Computed values

## 4H-SiC (space group P63mc), Nb on Si's site, 4H polytype, charge -1, spin 1, on the quasi-cubic site of Si, about C3v symmetry, nucleus: Si with 4 C at 1.84 to 1.92 Å, 2.9 Å from the atom with the most spin, mean of 3 alike
DD-PBE0 on HSE06 geometries results
remark: the isotropic part lacks core polarization
isotropic ²⁹Si hyperfine coupling a: -26.7 MHz
axial ²⁹Si hyperfine coupling b (A∥ = a + 2b): -0.45 MHz